non-crystalline Si3N4, reaction Si-N + NH3 → Si-NH2 + H-N of one molecule with one Si-N bond, single typical site: bond length 1.84 Å, Si under attack with 4 N neighbors, departing N with 3 Si neighbors and angles to the bond of 102° and 118° by rev-vdW-DF2 on r2SCAN+rVV10 geometries (remark: barely checked against measurements; a learned potential made the glass; other bonds change too; probably about 0.2 eV too low, to judge by coupled cluster on molecules; the highest of 2 saddles; a higher saddle may lie on the way) -> transition-state energy (relative to the free gas and the empty glass) 2.36 eV
bare Co(0001), reaction Ru(EtCp)2 → C14H17Ru* + H* (by C-H scission; Ru(EtCp)2 = bis(ethylcyclopentadienyl)ruthenium) at a full inhibitor layer of 3-hexyne (bound by hexyne → C6H9* + ½ H2; 3.4 per nm²), 1.47 nm² cell by r2SCAN+rVV10 (remark: not checked against measurements; a higher saddle may lie on the way; an unconfirmed saddle) -> transition-state energy (relative to the separated reactants) 1.43 eV, activation barrier (from the adsorbed state) 2.18 eV, shift of the transition-state energy by the inhibitor (inhibited less uninhibited surface, each at its best site) 2.05 eV
amorphous SiO2 with 4.1 OH per nm², reaction O-[C2H6ClSi]* + MoCl5 → O-MoCl4* + [C2H6ClSi]Cl at a full inhibitor layer of dichlorodimethylsilane (bound by SiMe2Cl2 + H* → SiC2H6Cl* + HCl; 2.8 per nm²), less one molecule per cell,, 1.45 nm² cell by optB88-vdW//r2SCAN+rVV10 (remark: not checked against measurements; from a constrained structure, not a true saddle; one patch of a glass that a learned potential made; the slab has a lower form; the true top may be higher) -> transition-state energy (relative to the separated reactants) 0.43 eV, activation barrier (from the adsorbed state) 1.29 eV
OH-terminated amorphous HfO2 (6.7 OH nm⁻²), reaction [C4H9S]* + HfCp2Me2 → Me* + [C4H9S]Hf(C5H5)2Me (HfCp2Me2 = bis(cyclopentadienyl)dimethylhafnium) at a full inhibitor layer of butanethiol (bound by BuSH + OH* → C4H9S* + H2O; 3.3 per nm²), less one molecule per cell,, slab cell with a surface area of 1.19 nm² by rev-vdW-DF2//r2SCAN+rVV10 (remark: not checked against measurements; an unconfirmed saddle; one patch of a glass that a learned potential made) -> transition-state energy (relative to the separated reactants) 0.52 eV, activation barrier (from the adsorbed state) 1.26 eV